First-principles data

| compound | space group | method | result |
|---|---|---|---|
| LuRh$_3$B$_2$ | P6/mmm, no. 191 | r2SCAN meta-GGA | bulk modulus 232 GPa |
| VOCl | Pmmn, no. 59 | r2SCAN+U | net moment 0.00 μB per atom |
| RbBiO2 | R-3m | r2SCAN meta-GGA | energy of formation -1.32 eV per atom |
| YI3 | P63/mmc | DD-r2SCANH with spin-orbit coupling | calculated band gap 3.32 eV |